Computed values

Within PET-OMat-S (machine-learned potential), the (100) GeSiC surface (I4₁md) (10.0 Å thick) is found to have a surface formation energy of 0.97 J/m2.
the (100) Cu₂NiO₃ surface (Pmmn) (3.9 Å thick) was studied in DFT-r2SCAN (remark: not the ground state), where its surface formation energy equals 0.95 J/m2.
the (110) Ag₄Cu surface (P4/mmm) (8.1 Å thick) was studied in DFT (LDA) (remark: doubtful: it includes the strain energy of another functional's geometry), where its surface formation energy equals 1.34 J/m2.
Within SevenNet-l3i5 (machine-learned potential), the (010) GaAl₂P₃ surface (Cmc2₁) (10.0 Å thick) is found to have a surface formation energy of 0.79 J/m2.
Within mBEEF, the (010) SrPd₂Al surface (Pmmn) (6.9 Å thick) (remark: doubtful: it includes the strain energy of another functional's geometry) is found to have a surface formation energy of 1.01 J/m2.
The (010) surface of HfSb2 (Pnnm) (18.7 Å film) was studied in rev-vdW-DF2 (remark: doubtful: it includes the strain energy of another functional's geometry), where its surface formation energy equals 0.93 J/m2.
the (11-20) Sc₂SbTe surface (R-3m) (6.2 Å thick) was studied in DFT-PBEsol, where its surface formation energy equals 1.01 J/m2.
the (010) La₃GaSi surface (P2₁/m) (9.7 Å thick) was studied in DFT-PBEsol, where its surface formation energy equals 0.98 J/m2.
Within r2SCAN+SOC, the (010) Rb₂ZrCl₄Br₂ surface (C2/m) (3.6 Å thick) is found to have a surface formation energy of 0.11 J/m2.
the (001) In₂ZrCl₆ surface (C2/m) (5.7 Å thick) was studied in DFT-PBEsol, where its surface formation energy equals 0.02 J/m2.
Within DFT-PBEsol, the (11-20) surface of Sn3P4 (R-3m) (6.1 Å film) is found to have a surface formation energy of 0.55 J/m2.
Within optB86b-vdW, the (100) CaHf₂Ir₂ surface (I4/mmm) (6.6 Å thick) (remark: doubtful: it includes the strain energy of another functional's geometry) is found to have a surface formation energy of 1.83 J/m2.
Within DFT-r2SCAN, the (10-11) Co₂Pd₃ surface (R-3m) (4.6 Å thick) is found to have a surface formation energy of 1.84 J/m2.
the (110) ZrIrNiAl surface (F-43m) (6.6 Å thick) was studied in DFT-PBEsol, where its surface formation energy equals 1.81 J/m2.
Within DFT-r2SCAN, the (010) In₅Se surface (Cm) (3.8 Å thick) (remark: doubtful: it includes the strain energy of another functional's geometry) is found to have a surface formation energy of 0.37 J/m2.
the (100) Rh₄Co₅ surface (I4/mmm) (7.7 Å thick) was studied in rMS-RPBEl (remark: doubtful: it includes the strain energy of another functional's geometry), where its surface formation energy equals 2.32 J/m2.
the (010) NiCu₂Sn₄ surface (C2/m) (10.3 Å thick) was studied in SevenNet-0 (machine-learned potential), where its surface formation energy equals 0.60 J/m2.
Within DFT-r2SCAN, the (010) ZrPd₂Si₂ surface (Cmc2₁) (16.8 Å thick) is found to have a surface formation energy of 1.96 J/m2.
Within r2SCAN+D3(BJ)+SOC, the (11-20) HfAuZn₄ surface (P6/mmm) (8.6 Å thick) (remark: doubtful: it includes the strain energy of another functional's geometry) is found to have a surface formation energy of 1.69 J/m2.
Within HISS, the (100) surface of PtNi3Al4 (I4/mmm) (10.3 Å film) (remark: doubtful: it includes the strain energy of another functional's geometry) is found to have a surface formation energy of 1.71 J/m2.
Within DFT-r2SCAN, the (110) Y₅CuGa₄ surface (P4/mmm) (7.4 Å thick) is found to have a surface formation energy of 1.11 J/m2.
Within PET-MAD-S 1.6 (machine-learned potential), the (010) ZrRhGe surface (Pnma) (6.0 Å thick) (remark: doubtful: the cells may differ in a second way, such as a distortion that only some of them made, so their differences needn't come from the stated change) is found to have a surface formation energy of 2.13 J/m2.
the (100) Rh₂In₂Sn surface (P4/mbm) (3.5 Å thick) was studied in DFT-PBEsol, where its surface formation energy equals 1.39 J/m2.
Within WC, the (110) TaNbWRu surface (F-43m) (9.0 Å thick) (remark: doubtful: it includes the strain energy of another functional's geometry) is found to have a surface formation energy of 3.09 J/m2.